Compound	Space group	Functional	Remark	Result	measured
KAg3TiSe4	P-43m	scattering in proportion to the density of states in r2SCAN with spin-orbit coupling	-	Seebeck coefficient with 10²¹ electrons per cm³ at 600 K, with scattering in proportion to the density of states -75 μV/K; Seebeck coefficient with 10²¹ holes per cm³ at 600 K, with scattering in proportion to the density of states 70 μV/K	-
W₃TiP₄	Pm	r2SCAN meta-GGA	-	share of sunlight that a flat surface absorbs 46 %; plasmonic quality −ε1/ε2 at 633 nm 0.00; reflectance at 633 nm 54 %	-
Cs2TeO3	P321	r2SCAN+rVV10	-	formation energy -1.67 eV/atom	-
Mg3PbSe	P-4m2	r2SCAN+rVV10	-	formation energy -0.45 eV/atom	-
Si4O7F2	P1	r2SCAN+rVV10	-	formation energy -3.10 eV/atom	-
tungsten diiodide dioxide	I4/mmm	rev-vdW-DF2	-	formation energy -1.32 eV/atom	-
diboron trisulfide	Cm	HSE06 hybrid DFT	-	calculated band gap 3.45 eV	B2S3 (phase not stated): band gap = 3.7 eV
InAgSiTe₄	Pc	r2SCAN+rVV10	-	calculated band gap 1.34 eV	-
magnesia	Fm3̄m	DD-r2SCANH	-	calculated band gap 8.65 eV	band gap = 8.0 eV (rock-salt, approximate value)
Ta₂KCsS₆	P1	r2SCAN meta-GGA	without LO-TO splitting	highest zone-center phonon 474 cm-1	-
TaSeS	P6₃/mmc	r2SCAN meta-GGA	-	width of the hyperbolic range of photon energy 0.43 eV; chroma C* 12; lightness L* 50; redness a* 6; yellowness b* -10; least plasma energy over polarisations 0.80 eV	-
CoZr₂H₅	P4/ncc	r2SCAN meta-GGA	-	largest atomic moment 1.06 μB; magnetisation 0.22 T; size of the spin polarisation at Fermi level 10 %; lead of parallel spins over the best other order 26 meV per magnetic atom	-
AlBeRe₂	P4mm	DFT (PBEsol)	-	logarithmic mean energy of the phonons that couple 19.8 meV; London penetration depth without defects 58 nm; coherence length without defects 3466 nm; product of λ and the phonons' mean square energy 250 meV²	-
ThBiPo	P4/nmm	linear response in r2SCAN	-	electron-phonon coupling λ in r2SCAN 0.32	-
Zn₂B₂O₅	P1̄	r2SCAN meta-GGA	-	density-of-states mass of the electrons 0.44 mₑ; electron mass in the lightest direction 0.39 mₑ; electron mass in the heaviest direction 0.49 mₑ; electrons' distance to the next band at their edge 2.31 eV; density-of-states mass of the holes 15.47 mₑ; hole mass in the lightest direction 4.88 mₑ	-
Be4PdO5	P42/mmc	r2SCAN meta-GGA	-	density 4.69 g/cm³; energy above competing phases 63 meV/atom; cohesive energy 5.79 eV/atom	-